Calculated properties

## V_O near the interfaces of SiO2 on the two polar faces of 4H-SiC, 1.2 Å into the amorphous SiO2 from interface 2, the C face, (000-1), of 4H-SiC against SiO2, total charge 0, reaction: Si-Si + H2O → Si-OH + H-Si
r2SCAN+rVV10 results
remark: one path at one site in one model; the top is that of the reactants' approach, before the bond breaks; the bond breaks after this top; not checked against measurements
forward energy barrier: 0.04 eV
reverse barrier: 2.33 eV